Simulation summary

a free-standing (100) film of 2 cation layers cut from α-PbO2-type (Pbcn) TiO2, indexed on a 4.5 × 5.5 × 4.9 Å cell, bare by r2SCAN on r2SCAN+rVV10 geometries (remark: not checked against measurements; these methods wrongly put other TiO2 phases below rutile) → total energy of the uncleaved crystal relative to that of bulk rutile (space group P42/mnm) -19.5 meV per cation